DFT results

compound & method & remark & result \\
\hline
amorphous In52Zn25Sn13Mg10 oxide & r²SCAN with HSE06's shift & a learned potential made the glass & RI at 633 nm 2.087 \\
a-Si0.384B0.479N0.137:H (27 at.% H, density 2.365 g/cm³) & r²SCAN+rVV10 & a learned potential made the glass & elastic modulus 162 GPa; average number of nearest neighbors per atom 4.82; bond length (mean) 1.884 angstrom; E_form -0.0373 eV/atom; P 8.1 GPa \\